DFT results

rev-vdW-DF2 run on Ge1 Sn1 (space group P63mc, No. 186), (10-10)-oriented surface, 3.7 Å slab, dangling bonds saturated with H finished: ionization potential = 5.0 eV
DFT (PBE) run on Ge3 Se1 Sn2 Te4 (space group Cm, No. 8), (010)-oriented surface, thickness t = 6.3 Å (remark: doubtful: the k-mesh, or the interpolation on it, may be too coarse) finished: theoretical direct band gap = 0.420 eV
DFT (PBE) run on S2 Se2 Ta1 W1 (space group P3m1, No. 156) finished: density of electronic states g(E) within roughly 0.4 eV on either side of the Fermi level = 0.348 states/eV per atom
DFT (PBE) run on Co2NiSi6 (space group Immm), (100) surface, 5.7 Å film finished: specific surface energy = 1.6 J m-2
DFT-LDA run on Ge3 Si4 Sn1 (space group P3m1, No. 156) finished: density of electronic states g(E) within roughly 0.4 eV on either side of the Fermi level = 0.113 states/eV per atom
DFT (PBE) run on CsGaTe2 (space group C2/c) finished: Te–neighbour distance averaged over the 2 closest atoms = 2.666 Å
DFT (PBEsol) run on Ge2 Ni6 P1 (space group P-62m, No. 189), (10-10)-oriented surface, thickness t = 21.2 Å finished: work function φ = 4.9 eV
r2SCAN meta-GGA run on GeSiO4 (space group Cmmm) finished: a = 6.048 Å, unit-cell edge length b = 6.113 Å, lattice constant c = 2.776 Å, crystal density = 5.331 g cm⁻³, average nearest-neighbor distance ⟨dNN⟩ = 1.804 Å, shortest nearest-neighbor distance = 1.794 Å
SevenNet-0 (machine-learned potential) run on Cd1 O6 Sn2 Zn1 (space group R3, No. 146) finished: isotropic shear modulus μ (Hill approximation) = 34.06 GPa, polycrystalline Young's modulus (Hill) = 94.09 GPa, Γ-point frequency of the computational cell's topmost phonon branch = 571.9 1/cm, formation energy referenced to the R-3 phases of CdSnO3 and ZnSnO3 = 9.263 meV/atom, VRH Poisson's ratio = 0.381, polycrystalline longitudinal sound velocity = 5.161 km s⁻¹
r2SCAN meta-GGA run on ferroelectric orthorhombic hafnium dioxide, (100)-oriented surface, thickness t = 5.3 Å finished: electron affinity = 3.1 eV; vs measured: HfO2 (phase not stated): electron affinity 2.7 eV
MACE-MPA-0 (machine-learned potential) run on MgSiO3 (space group C2/m), (100) surface, 12.3 Å film finished: specific surface energy = 0.2 J m-2
MACE-MPA-0 (machine-learned potential) run on N3 Ti1 Zr2 (space group Immm, No. 71), (001)-oriented surface, thickness t = 9.4 Å finished: specific surface energy = 2.3 J m-2
PBE+D3 run on Al4 As1 P3 (space group R3m, No. 160), Te atom occupying a P lattice site (site 4 of 6), with 5.56% tellurium (remark: doubtful: the moment doesn't fit the electron count, so bands are partly filled on this k-mesh) finished: cell spin magnetic moment = 0.555 μB, largest local spin magnetic moment μ_spin = 0.103 μB
DFT (PBE) run on cobalt distannide (CoSn2) (space group I4/mcm, No. 140), (101)-oriented surface, thickness t = 10.2 Å (remark: doubtful: it includes the strain energy of another functional's geometry) finished: specific surface energy = 0.7 J m-2
rev-vdW-DF2 run on WMoO6 (space group Pm) (remark: doubtful) finished: reciprocal of the direction-averaged inverse hole effective mass = 1.780 mₑ
r2SCAN meta-GGA run on C1 N1 Nb2 (space group P4/mmm, No. 123) finished: density of electronic states g(E) within roughly 0.4 eV on either side of the Fermi level = 0.416 states/eV per atom
DFT (PBEsol) run on Mn1 Pd2 (space group Pnma, No. 62), Ti atom occupying a Mn lattice site, 1-in-8 replacement finished: substitution energy = -1.5 eV
DFT (PBEsol) run on Mg1 O2 Sn1 (space group P21/m, No. 11), (010)-oriented surface, thickness t = 5.3 Å finished: average nearest-neighbor distance ⟨dNN⟩ = 2.013 Å, z_max − z_min of the slab's atomic positions = 3.646 Å, shortest nearest-neighbor distance = 1.968 Å
HSE06@PBE run on C3 Ge1 (space group P-4m2, No. 115), neutral Ge vacancy defect, 32-atom supercell finished: theoretical maximum gap around the Fermi energy = 2.215 eV, theoretical energy of the lowest unoccupied state relative to the highest occupied state = 2.215 eV
WC run on Al1 N2 Sc1 (space group P4/mmm, No. 123), (110)-oriented surface, thickness t = 10.7 Å finished: theoretical band-gap energy = 1.2 eV
rVV10 run on Ga1 Ge2 Sb1 Se3 Te2 (space group P3m1, No. 156) finished: crystal density = 5.691 g cm⁻³, average nearest-neighbor distance ⟨dNN⟩ = 2.846 Å, a = 4.130 Å, lattice constant c = 16.37 Å, Te–neighbour distance averaged over the 3 closest atoms = 2.876 Å, Se–neighbour distance averaged over the 3 closest atoms = 2.852 Å
DFT (PBEsol) run on beta-germanium(IV) nitride, C atom occupying a N lattice site (site 1 of 2), 1-in-16 replacement finished: theoretical maximum gap around the Fermi energy = 0.619 eV, theoretical energy of the lowest unoccupied state relative to the highest occupied state = 0.315 eV
DFT-LDA run on Bi1 Sb1 Sn1 Te4 (space group P21/m, No. 11), sheet, 1 ML finished: E_f = -0.1 eV/atom
DFT (PBEsol) run on Sb2TaNbS8, sheet (remark: doubtful: it includes the strain energy of another functional's geometry) finished: E_f = -0.6 eV/atom